Calculated properties

CaLa$_{2}$HfO$_{6}$ (R3), vanadium-for-hafnium substitution, 1-in-4 replacement | r2SCAN (remark: doubtful: two programs disagree under PBEsol) | substitution energy: 3.55 eV
Al4As3Sb (I-42m), S substituting for As (site 1 of 2), 1 in 15 | rSCAN (remark: doubtful: it includes the strain energy of another functional's geometry) | substitution energy: 0.54 eV
CaIn$_{5}$O$_{8}$ (F-43m), tin-for-indium substitution (Sn$_\text{In}$) (4-fold site), 1-in-20 replacement | PBEsol (remark: doubtful) | substitution energy: 0.24 eV
AgAlTe$_{2}$ (I-42d), scandium-for-silver substitution (Sc$_\text{Ag}$), 1-in-10 replacement | r²SCAN+D3(BJ)-ATM | substitution energy: 0.22 eV
defect chalcopyrite MnGa$_{2}$Se$_{4}$, chromium-for-manganese substitution (Cr$_\text{Mn}$), 1-in-5 replacement | PBEsol | substitution energy: 0.87 eV
Mg$_{2}$RhSn (P6$_{3}$/mmc), palladium-for-rhodium substitution (Pd$_\text{Rh}$), 1-in-8 replacement | r²SCAN+rVV10 | substitution energy: -0.12 eV
Sc$_{3}$As$_{2}$Te (P6$_{3}$/mmc), phosphorus-for-tellurium substitution (P$_\text{Te}$), 1-in-8 replacement | HSE06 (remark: doubtful: it includes the strain energy of another functional's geometry) | substitution energy: -0.07 eV
rhombohedral LaAlO$_{3}$ (R-3c), arsenic-for-oxygen substitution (As$_\text{O}$), 1-in-24 replacement | SCAN+rVV10 (remark: doubtful: it includes the strain energy of another functional's geometry) | substitution energy: 11.21 eV